Simulation summary

Co4Ge6Ti, (100) film, about 9 Å thick (on the ordered crystal's own axes)
functional: DFT (PBEsol)
WF: 4.58 eV

Pd4Pt [I4/m], (110) surface plane, 13.0 Å film
functional: DFT (r2SCAN)
WF: 4.80 eV

Ga2In3Sn2 [C2/m], (100) surface plane, 5.1 Å film
functional: PBEsol+D3(BJ)
WF: 4.18 eV

Ag5AlLa6 [Cmmm], (100) surface plane, 7.9 Å film
functional: optPBE-vdW
WF: 3.28 eV

AgLaPb [P63mc], (11-20) surface plane, 9.7 Å film
functional: DFT (PBEsol)
WF: 3.54 eV

Rh5CuAl6 [Immm], (001) surface, 12.8 Å film
functional: DFT (PBEsol)
WF: 4.81 eV

BGaP2 [P3m1], (11-20) surface plane, 5.2 Å film
functional: DFT (PBEsol)
WF: 5.21 eV

Ca2ScPd3 [P4/mmm], (101) surface, 9.6 Å film
functional: BEEF-vdW
WF: 3.47 eV

BaMg2Si2 [I4/mmm], (100) surface plane, 9.2 Å film
functional: r²SCAN+SOC
WF: 3.03 eV

CoPd, (0001) film, about 8 Å thick ({111} on the underlying cubic axes), with Ru for the outermost Pd
functional: DFT (r2SCAN)
remark: doubtful
WF: 5.31 eV

AuCuLa2, (110) film, about 8 Å thick (on the ordered crystal's own axes), with Hg for the outermost Au
functional: N12-SX
remark: doubtful: this k-mesh is coarse for a metal
WF: 2.83 eV

Ba3Ag2Sn2, (001) film, about 8 Å thick (on the ordered crystal's own axes)
functional: rev-vdW-DF2
WF: 2.92 eV